DFT results

| compound | space group | case | theory | remark | result |
|---|---|---|---|---|---|
| orthorhombic TiNiSi | Pnma | (100) surface, 6.1 Å film | GGA-PBE | doubtful: it includes the strain energy of another functional's geometry | surface energy 2.67 J/m² |
| Ga2SeS | P3m1 | substitutional Br impurity at the S site (site 4 of 4), sublattice concentration 1/12 | r2SCAN+D3(BJ) | doubtful: the moment doesn't fit the electron count, so bands are partly filled on this k-mesh | calculated max. energy gap near E_F 1.330 eV; calculated energy separation between the highest filled and lowest empty states 0.000 eV |